Q: What does HSE06 on r2SCAN geometries give for a Zn atom (bonded to 4 O; 3.94 Å from the defect) at interstitial H (charge -1; as H on metal; nearest metals Ga at 1.6 Å, In at 2.2 Å, Zn at 2.6 Å, Zn at 2.7 Å and Ga at 3.6 Å) in amorphous InGaZnO_x (In/Ga/Zn molar ratio 1/1/2) (remark: such values missed their lab check; a learned potential made the glass; usually not the lowest form at this charge; includes a lasting rearrangement of the glass)?
A: The ⁶⁷Zn quadrupolar coupling constant C_Q is -19.8 MHz.